Within DFT (r2SCAN), Cd16Be7RhO24 [#1] is found to have a magnetization M of 0.00 μB per atom. Within r2SCANh, Mg15CdZn16S32 [#119] is found to have a magnetization M of 0.00 μB per atom. ReIrGa2 [#225] was studied in DFT (r2SCAN) (remark: the magnetic order is undecided), where its magnetization M equals 0.06 μB per atom. Within r2SCAN+rVV10, Fe5Ga3 [#65] is found to have a magnetization M of 1.62 μB per atom.